First-principles data

At the DD-r2SCANH level, Cs2PtF4BrCl [I4mm] shows a calculated bandgap of 5.0 eV.
At the DFT (PBEsol) level, substitutional Cd on the Fe site (CdFe) in tetrataenite (NiFe) (1 out of 16) shows a DOS within ~0.4 eV of EF of 0.801 states/eV per atom, a spin polarization P close to the Fermi level of -32.23 %, a total magnetic moment per cell of 48.49 μ_B and a largest local magnetic moment (spin contribution) of 2.652 μ_B.